{"formula": "Si", "sg": "#227", "case": "shear plane (111), shear direction [11-2], isotropic tension held at 2 GPa, remaining stresses relaxed, with the hydrostatically expanded crystal as the stress and strain reference", "xc": "r2SCAN", "length of the most stretched Si–Si bond at 17.5% shear strain [Å]": 2.398, "length of the most stretched Si–Si bond at 21% shear strain [Å]": 2.406, "length of the most stretched Si–Si bond at 24.5% shear strain [Å]": 2.414, "length of the most stretched Si–Si bond at 28% shear strain [Å]": 2.423, "length of the most stretched Si–Si bond at 31.5% shear strain [Å]": 2.431, "length of the most stretched Si–Si bond at 35% shear strain [Å]": 2.440}